In<sub>6</sub>P<sub>3</sub>SbAs<sub>2</sub> (C2/m) was studied in r²SCAN (remark: doubtful: the cell and its end members may not have kept one structure), where its energy relative to the composition-weighted average of In<sub>2</sub>PSb and In<sub>2</sub>PAs in their C2/m forms equals 7.312 meV/atom.
Within DFT-LDA, In<sub>6</sub>P<sub>3</sub>Sb<sub>2</sub>As (C2/m) (remark: doubtful: it includes the strain energy of another functional's geometry) is found to have an energy relative to the composition-weighted average of In<sub>2</sub>PSb and In<sub>2</sub>PAs in their C2/m forms of 7.283 meV/atom.